Computed values

wurtzite GaN (P6_3mc, #186), Hg_Ga, charge -1, no free-carrier scattering, 1e20 defects/cm³, averaged over directions by r2SCAN + T-matrix and Boltzmann transport (remark: this method missed its lab check on dopants that give free carriers; the defect's scattering is probably a little low) -> lattice thermal conductivity κL at 300 K including only the force-constant perturbation of the defect 134 W/mK
the reaction SiIN(C(CH3)(NCH(CH3)2))(CH(CH3)2)* → iPr-amd* + SiI* on Si-terminated NiSi2(111), iPr-amd: N,N'-diisopropylacetamidinate by harmonic transition-state theory on RPBE//rev-vdW-DF2 (remark: the surface itself rearranges; a lower path, on which other bonds change too, may exist) -> decadic logarithm of the forward rate coefficient in s⁻¹ at 200 °C 3.6, decadic logarithm of the forward rate coefficient in s⁻¹ at 300 °C 5.3, decadic logarithm of the forward rate coefficient in s⁻¹ at 400 °C 6.5, common logarithm of the rate constant of the back reaction in s⁻¹ per site, at 300 °C and unit coverages 2.4
electron-induced loss of a singly charged chlorine cation from gas-phase AlCl3(NH3) leaving neutral AlCl2(NH3) and 2 free electrons by ωB97M-V//ωB97X-D3(BJ) (remark: not checked against measurements) -> thermodynamic threshold energy at 0 K 18.44 eV
Cl on O's site in amorphous In-Ga-Zn oxide (In:Ga:Zn = 2:1:1), mean over sites, Fermi level at the conduction band minimum, against ½Cl2 and ½O2 by HISS (remark: a learned potential made the glass; not checked against measurements; some of its traps are shallow in r2SCAN, and may ionise in a larger cell) -> E_form, charge state -1 2.81 eV
P42/nmc tetragonal ZrO2, Y on 6.25% of cation sites, compensating O vacancies on 1.56% of O sites, clamped to the polar phase's (001) plane at +2% biaxial strain, in its own lowest orientation, one quasi-random Zr30Y2O63 cell by r2SCAN (remark: not checked against measurements; the tetragonal cell is distorted, and is tetragonal only on average) -> average high-frequency dielectric constant ε∞ 4.80
reactant complex of the gas-phase ligand exchange Ru(CH3)Cp(CO)2 + AlH3 → RuH(CH3)(CO)2 + AlH2Cp, singlet by PBE0-D3(BJ)//ωB97X-D3(BJ) (remark: not checked against measurements) -> H(298 K) − ΣH(free reactants, 298 K) -49.7 kJ/mol
underdense amorphous InGaZnO4 of density 5.53 g/cm³, 24 In atoms, defect-free, quenched sample 1 by r2SCAN (remark: such values missed their lab check, which had only other elements; a learned potential made the glass) -> overall mean magnitude of the ¹¹⁵In NMR quadrupolar coupling C_Q 205 MHz, mean absolute ¹¹⁵In quadrupolar coupling constant C_Q over the 11 sites coordinated by 5 O atoms 226 MHz, mean absolute ¹¹⁵In quadrupolar coupling constant C_Q over the 13 sites coordinated by 6 O atoms 187 MHz
H-loss channel forming AsH2AsH⁻ in DEA to gaseous As2H4, parent molecule: diarsane by PBE0-D3(BJ)//ωB97X-D3(BJ) (remark: not checked against measurements) -> thermodynamic threshold energy at 0 K 1.48 eV
CaF2-type PtAl2, averaged over orientations, single crystal with fully diffuse surfaces by r2SCAN + a Boltzmann size-effect model (remark: not checked against measurements; its bulk resistivity comes from a calculation that missed its lab check) -> resistivity of a 5 nm wide square wire at 295 K 22.8 micro-ohm cm, resistivity of a 10 nm wide square wire at 295 K 14.7 micro-ohm cm, resistivity of a 20 nm wide square wire at 295 K 10.6 micro-ohm cm, resistivity of a 50 nm wide square wire at 295 K 8.21 micro-ohm cm
pristine α-Al2O3(0001), ordered monolayer of the carboxylic acid C13H23F3O2 (R-COOH → RCOO* + H*, R = 12,12,12-trifluorododecyl, H* on a surface anion), 3.83 molecules per nm², 3 per cell by optB88-vdW on rev-vdW-DF2 geometries (remark: this kind of calculation missed its lab check; such changes were mostly too negative; includes a rearrangement of the surface; a surface atom has sunk, which raises the work function, and another form may be as low) -> coating-induced work function change Δφ from the vacuum level shift under flat-band conditions 1.67 eV
tetragonal CaGa2Al2 (I4/mmm, #139), r2SCAN structure by r2SCAN + Boltzmann transport with a constant relaxation time (remark: this method missed its lab check on Hall coefficients for a constant mean free path; the mean Hall coefficient's sign depends on the scattering that is assumed; so anisotropic that a polycrystal's value can lie far from the mean) -> low-field ordinary Hall constant at 295 K for a field applied along the a direction (positive if hole-like) 2.75 ×10⁻¹⁰ m³/C, low-field ordinary Hall coefficient RH at 295 K for B ∥ c -1.85 ×10⁻¹⁰ m³/C, directional mean of the ordinary Hall coefficient for ωcτ ≪ 1 at 295 K (RH < 0 for electrons) 1.22 ×10⁻¹⁰ m³/C
Si-terminated fluorite CoSi2(111) / C11b MoSi2(110) junction, listed from the bottom up, matched at 4:3 surface cells, strained by up to 2.2%, close-packed rows parallel by r2SCAN (remark: an idealized interface; a lower structure may exist) -> net Bader charge per unit area of the lower CoSi2 -1.6 e/nm², net Bader charge per unit area of the upper MoSi2 1.6 e/nm²
gas-phase dissociation C2F6⁻ (much stretched) → C2F5⁻ + F, parent molecule: hexafluoroethane by ωB97M-V//ωB97X-D3(BJ) (remark: not checked against measurements; the ion is at best metastable) -> D(0 K) 2.49 eV
N occupying the oxygen site in amorphous 2:3:1 In-Ga-Zn oxide, at an O site originally bonded to Ga at 1.85 Å, Ga at 2.02 Å, In at 2.09 Å by HSE06 (relaxed in HSE06) (remark: a learned potential made the glass; not checked against measurements, and a related check on crystals missed; the RPA puts such levels lower in energy; one site in one model; includes a lasting rearrangement of the glass) -> trap depth Ec − Et (+/−) 0.60 eV
beta-Si3N4, Ar_i by DD-RSH-CAM -> shortest Ar–N separation, defect charge 0 2.62 Å
MoF6 on TiN(111) capped by 1 ML O in the N lattice sites of the next layer, coverage 1.08 per nm², intact by rev-vdW-DF2 (remark: not checked against measurements; an idealized termination; a bond of the surface opens) -> E_ads (negative for stable adsorption) -1.07 eV
clean W(110), reaction MoCl5 → MoCl4* + Cl* at a full inhibitor layer of C6H6 (bound by C6H6 → C6H5* + ½ H2; 2.7 per nm²), 1.48 nm² cell by rev-vdW-DF2//r2SCAN+rVV10 (remark: not checked against measurements; the inhibitors move aside, over an unknown barrier) -> adsorbed-product state energy with respect to the isolated reactants -1.86 eV
Al(N(CH3)2)3(ads) on NiAl(110) terminated by a mixed Al/Ni layer by r2SCAN+rVV10//rev-vdW-DF2 (remark: the same calculation in rev-vdW-DF2 missed its lab check) -> adsorption energy (negative values indicate binding) -2.76 eV, energy of formation from Al(s), CH4(g), NH3(g) and H2(g) 2.96 eV
AlN(0001), with three F for every four top Al atoms, etch step *AlF2 + HCl(g) → *AlF2-Cl + H (on 1 N) (HCl splitting its H-Cl bond), 1.00 nm² cell by HSE06-D3(BJ)//r2SCAN+rVV10 (remark: not checked against measurements; the polar slab has an unscreened field) -> adsorption energy before reaction (negative if bound) -1.32 eV
an extra Ca atom in amorphous sp²-bonded BN, charge 0, mean over cells by r2SCAN (remark: not checked against measurements; the glass is a bond-switching model; the guest binds to a flaw of the glass in some cells; a lower path may be missing) -> overall barrier to travel 10 Å from the most stable position 3.05 eV
first transition state in the aqueous cleavage of the B-O bond of [B(OH)2(OOH)-OH]⁻ by H2O2 (keeping its O-O bond), 3 further explicit waters, etchant at 1 mol/L, dissociative path; at this point: B-O breaks and H transfer by ωB97M-V/SMD//B3LYP-D4 -> Wiberg bond index (WBI) for the B-O bond to the departing group 0.26, IAO-derived charge of the boron center 0.92 e, IAO charge on the leaving O -0.73 e
polar orthorhombic (Pca21) HfO2 with Y on 6.25% of the cation sites, compensating vacancies on 1.56% of the O sites and uncompensated vacancies on 3.12% of the O sites, stress-free, one quasi-random Hf30Y2O61 cell, lowest unconstrained path found for polarization reversal in 32 formula units by HSE06 on r2SCAN+rVV10 geometries (remark: not checked against measurements; an electronic state is unsure; the saddle is unconfirmed; a path that begins at a vacancy wasn't tried) -> polarization switching barrier 63.1 meV per formula unit
amorphous SiO2 between TiN(001) electrodes with 1.7 more O per nm², Ti atom (bonded to 5 N at 2.01 to 2.15 Å; 3.0 Å from the defect's centre; in the electrode's outer plane) at C on O's site (2.7 Å into the amorphous SiO2 from the electrode's outer plane) in a stack by r2SCAN ΔSCF (remark: atoms' shifts narrowly missed their lab check; one small model of the interface; atoms move off their sites) -> ΔBE (Ti 2p, same atom, with defect minus without) 0.08 eV
c-Si, Mn_Si, charge 0, spin 3/2, about C3v symmetry, nucleus: Si with 4 Si at 2.36 to 2.37 Å, 5.94 Å from the atom with the most spin, mean of 6 alike by DD-PBE0 on HSE06 geometries (remark: may be spin-contaminated) -> spin density integrated over the atom's Voronoi cell -0.019 electrons
amorphous 3:1:2 indium-gallium-zinc oxide, O atom (bonded to 3 In at 2.05 to 2.18 Å), defect-free, quenched sample 3 by r2SCAN with semicore states (remark: such values missed their lab check; a learned potential made the glass) -> ¹⁷O NMR quadrupolar coupling parameter C_Q -1.75 MHz
Ir (Fm-3m), free-standing 0.39 nm thick (100) film, 2 atomic layers by PBEsol on rescaled r2SCAN geometries (remark: this method missed its lab check on elements' work functions; the relaxation wasn't fully converged) -> work function 5.84 eV
amorphous organosilicate dielectric (SiCOH) averaging 0.33 methyl groups per silicon atom (simulated as Si30C10O55H30), reaction Si-CH3 + NH3 → Si-NH2 + CH4 of one molecule with one Si-CH3 bond, lowest found in a search over such bonds by rev-vdW-DF2 on r2SCAN+rVV10 geometries (remark: the same calculation in r2SCAN+rVV10 missed its lab check on reaction energies; the glass is a bond-switching model) -> energy change on reaction (starting from the free gas and the empty glass, by-product lost to the gas phase, negative if energetically favoured) -0.80 eV
MnP-type RhSi(011) slab with one Ru-for-Si substitution 4.2 Å from its Si-terminated surface, axes b < a < c by BEEF-vdW on rescaled rev-vdW-DF2 geometries (remark: the same calculation in rev-vdW-DF2 missed its lab check on pure metals) -> ΔE_sub (Ru from Ru(s), Si to Si(s)) 3.81 eV
gaseous B(CF3), name: (trifluoromethyl)boron by r2SCAN-D4//ωB97X-D3(BJ) (remark: not checked against measurements) -> EA_vert 1.13 eV, adiabatic electron affinity (AEA) 1.40 eV, vertical detachment energy of the anion 1.55 eV
single Zn atom on freestanding 1T-HfS2 monolayer with one S vacancy in the top S layer by RPBE on r2SCAN+rVV10 geometries (remark: the same calculation in r2SCAN+rVV10 missed its lab check) -> binding energy at the most stable site, relative to the free atom (positive = bound) 0.46 eV, ETS − E_free atom for penetration through the sheet 1.81 eV, most favourable site energy, adatom on the perfect sheet taken as zero -0.61 eV, energy change from an adatom on the pristine sheet to the transition state for crossing the sheet 1.66 eV
substrate-free Hf0.5Zr0.5O2 film 6 cation layers thick, cut parallel to the (010) plane of the monoclinic P21/c crystal, Hf and Zr in alternate planes, with 1 NH3 taken up on each face per 27 Å² cell by r2SCAN on r2SCAN+rVV10 geometries (remark: not checked against measurements; sensitive to the arrangement of H) -> size of the vacuum-level shift from one face to the other 0.04 eV
rutile-structured TiO2 with 1 calcium substituted for titanium and 1 missing oxygen atom per 16 formula units, lowest arrangement found, stress-free, space group Fmm2, the ideal rutile cell's axes a ≤ b by PBEsol (remark: the same calculation in PBEsol on the r2SCAN+rVV10 structure missed its lab check; the rutile cell can't hold a distortion that may lower it) -> ε∞ along a 6.40, ε^∞_bb 6.40, ε∞ along c 7.58